Calculations on cubic actinium oxyfluoride (AcOF) in F-43m with the relaxation of a second structure type (r2SCAN+rVV10) yield a DFT energy gap difference (PbFCl-type minus starting phase) of -1.51 eV and a change in volume ΔV/V0 upon adopting the PbFCl prototype structure of -10.3 %.
With the relaxation of a second structure type (r2SCAN), we obtain for half-Heusler ZrRhSb a DFT energy gap difference (PbFCl-type minus starting phase) of -1.30 eV and a change in volume ΔV/V0 upon adopting the PbFCl prototype structure of -6.5 %.